First-principles data

ordered Pb2Sn0.25Si0.25Ge0.5 in I4/mmm, tetragonal was studied in PET-OMat-S (machine-learned potential), where its E_f equals 0.17 eV per atom. GaAl5P3As3 in P3m1, trigonal (under biaxial strain of +2% in the (0001) plane) was studied in r²SCAN, where its strain perpendicular to the (0001) plane equals -0.926 %. Within PBEsol, Cu3S2Se in P-6m2, hexagonal (+2.4% [0001] uniaxial strain, lateral dimensions fixed) is found to have a D(E) averaged from about 0.4 eV below to about 0.4 eV above E_F of 0.307 states/eV per atom and an E_strain of 3.750 meV atom⁻¹. Within PBEsol+D3, Zn4S3Te in P3m1 is found to have a Debye temperature from elastic constants of 281.9 K. PtSTe in P-6m2, hexagonal was studied in optB88-vdW, where its calculated bandgap equals 0.00 eV. Within r²SCAN, WRuIr2O8 in Cmmm (-3% biaxial strain in the (100) plane, other dimensions held) is found to have a D(E) averaged from about 0.4 eV below to about 0.4 eV above E_F of 0.319 states/eV per atom, an E_strain of 50.12 meV atom⁻¹ and an average in-plane stress (tensile positive) of -25.98 GPa. Within r2SCAN+rVV10, GeSn2N4 in I-42d, tetragonal (at 4 GPa) is found to have an atomic volume of 12.3 Å3/atom. Within vdW-DF-cx, MgZn5Se3Te3 in P3m1 (+2.25% shear strain between [11-20] and [0001]) (remark: doubtful: the differences between the cells may be largely numerical noise or rounding) is found to have a hole effective mass (harmonic mean over directions) of 0.256 mₑ.